Calculated properties

Ru in No. 194, freestanding 1.71-nm-thick (0001)-oriented thin film, 8 atomic layers, with 7.9 O atoms/nm² adsorbed in an ordered layer on the top face, 300 K, current along [11-20]; RPBE on rescaled r²SCAN geometries (remark: not checked against measurements); ballistic conductance per width 26.6 G₀/nm; ballistic conductance per cross-sectional area 1.19 ×10¹⁵ S/m²; ratio to the bulk's ballistic conductance per area 0.833; ratio to the bulk's conductivity (at the same constant relaxation time) 0.580; ratio to the clean film's ballistic conductance (along the same crystal direction) 0.801
Cu in No. 225, freestanding 3.1-nm-thick (111)-oriented thin film, 15 atomic layers, 300 K, current along [1-21]; RPBE on rescaled r²SCAN geometries (remark: not checked against measurements); ballistic conductance per width 42.3 G₀/nm; ballistic conductance per cross-sectional area 1.03 ×10¹⁵ S/m²; ratio to the bulk's ballistic conductance per area 0.961; ratio to the bulk's conductivity (at the same constant relaxation time) 0.938
NiAl in No. 221, freestanding 3.04-nm-thick (110)-oriented thin film, 15 atomic layers, with 8.6 H atoms/nm² adsorbed in an ordered layer on the top face, 300 K, current along [001]; PBEsol on rescaled r²SCAN geometries (remark: not checked against measurements); ballistic conductance per width (Fermi level shifted by -0.2 eV) 34.2 G₀/nm; ballistic conductance per width (Fermi level shifted by -0.1 eV) 34.4 G₀/nm; ballistic conductance per width (Fermi level shifted by +0.1 eV) 32.2 G₀/nm; ballistic conductance per width (Fermi level shifted by +0.2 eV) 29.5 G₀/nm
MoP in P-6m2, free-standing 0.84 nm thick (10-10) film, 6 atomic layers, unlike faces with the top one P-terminated, with 9.7 N atoms/nm² adsorbed in an ordered layer on the top face, 300 K, current along [0001]; PBEsol + non-self-consistent spin-orbit coupling on rescaled r²SCAN geometries (remark: not checked against measurements); ballistic conductance per width (Fermi level shifted by -0.2 eV) 7.01 G₀/nm; ballistic conductance per width (Fermi level shifted by -0.1 eV) 6.34 G₀/nm; ballistic conductance per width (Fermi level shifted by +0.1 eV) 7.34 G₀/nm; ballistic conductance per width (Fermi level shifted by +0.2 eV) 8.25 G₀/nm